First-principles data

r²SCAN on HSE06 geometries run on α-quartz SiO2, complex formed by an Al substitutional on Si and the Cu interstitial (Al_Si–Cu_i), charge -1, spin 1/2, about C2 symmetry, nucleus: O with 2 Si at 1.61 to 1.62 Å, 3.36 Å from the atom with the most spin, mean of 2 alike (remark: this charge is never the stable one) finished: ¹⁷O quadrupole coupling constant = -5.29 MHz, local spin population from Voronoi analysis = 0.010 electrons
r²SCAN on HSE06 geometries run on monoclinic HfO2, Si substitutional on Hf (Si_Hf), charge +1, spin 1/2, about C1 symmetry, nucleus: O with 3 Hf at 2.07 to 2.15 Å, 4.2 Å from the atom with the most spin finished: ¹⁷O quadrupole coupling constant = -1.20 MHz, local spin population from Voronoi analysis = 0.015 electrons